We ran PET-OMat-S (machine-learned potential) on monoclinic V2Nb2C3 [C2/m] and found that its G_VRH is 133.7 GPa, its Young's modulus (Voigt–Reuss–Hill average) is 333.5 GPa, its Poisson's ratio (Voigt–Reuss–Hill average) is 0.248, its longitudinal acoustic velocity (polycrystalline average) is 7.742 km/s, its speed of sound (shear waves, polycrystal) is 4.484 km/s and its Debye temperature from elastic constants is 655.5 K.

When monoclinic Ga4InPN3Sb [Cm] is calculated with PET-OMat-S (machine-learned potential), the G_VRH is 51.79 GPa, the Young's modulus (Voigt–Reuss–Hill average) is 131.0 GPa, the highest Gamma-point phonon wavenumber of the calculated cell is 551.3 cm⁻¹, the enthalpy of mixing ΔH_mix from the Cm end members InGa4P4Sb and InGa4N4Sb is 63.11 meV atom⁻¹, the Poisson's ratio (Voigt–Reuss–Hill average) is 0.265 and the longitudinal acoustic velocity (polycrystalline average) is 5.308 km/s.

When tetragonal NiCo5Cr2S8 [I-4m2] is calculated with PET-OMat-S (machine-learned potential), the G_VRH is 22.98 GPa, the Young's modulus (Voigt–Reuss–Hill average) is 60.47 GPa, the highest Gamma-point phonon wavenumber of the calculated cell is 461.6 cm⁻¹, the enthalpy of mixing ΔH_mix from the P-43m end members CrNi3S4 and CrCo3S4 is -2.865 meV atom⁻¹, the Poisson's ratio (Voigt–Reuss–Hill average) is 0.315 and the longitudinal acoustic velocity (polycrystalline average) is 4.436 km/s.

We ran PET-OMat-S (machine-learned potential) on orthorhombic Al2MnGe [Cmcm] and found that its G_VRH is 60.46 GPa, its Young's modulus (Voigt–Reuss–Hill average) is 155.1 GPa, its Poisson's ratio (Voigt–Reuss–Hill average) is 0.282, its longitudinal acoustic velocity (polycrystalline average) is 6.258 km/s, its speed of sound (shear waves, polycrystal) is 3.445 km/s and its Debye temperature from elastic constants is 465.7 K.

We ran revPBE0 on monoclinic Hg3MgCa2O6 [C2/m] and found that its G_VRH is 23.68 GPa, its Young's modulus (Voigt–Reuss–Hill average) is 64.29 GPa, its highest Gamma-point phonon wavenumber of the calculated cell is 673.4 cm⁻¹, its enthalpy of mixing ΔH_mix from the R-3m end members MgHgO2 and CaHgO2 is 17.42 meV atom⁻¹, its Poisson's ratio (Voigt–Reuss–Hill average) is 0.357 and its longitudinal acoustic velocity (polycrystalline average) is 3.970 km/s.

When tetragonal CdCu2O4 [I4_1/a] is calculated with LDA, the G_VRH is 54.02 GPa, the Young's modulus (Voigt–Reuss–Hill average) is 145.2 GPa, the C11 is 205.8 GPa and the C12 is 105.7 GPa.

When SrCa3Si2 [Pmc21] is calculated with PET-OMat-S+D3(BJ) (machine-learned potential), the G_VRH is 23.52 GPa, the Young's modulus (Voigt–Reuss–Hill average) is 58.48 GPa, the highest Gamma-point phonon wavenumber of the calculated cell is 265.2 cm⁻¹, the Poisson's ratio (Voigt–Reuss–Hill average) is 0.243, the longitudinal acoustic velocity (polycrystalline average) is 5.130 km/s and the speed of sound (shear waves, polycrystal) is 2.988 km/s.

When ScHfZrAl3 [Imm2] is calculated with PET-OMAD-S (machine-learned potential), the G_VRH is 51.74 GPa, the Young's modulus (Voigt–Reuss–Hill average) is 131.0 GPa, the highest Gamma-point phonon wavenumber of the calculated cell is 322.6 cm⁻¹, the enthalpy of mixing ΔH_mix from the Imma end members ScZr2Al3 and ScHf2Al3 is -0.926 meV atom⁻¹, the Poisson's ratio (Voigt–Reuss–Hill average) is 0.266 and the longitudinal acoustic velocity (polycrystalline average) is 5.257 km/s.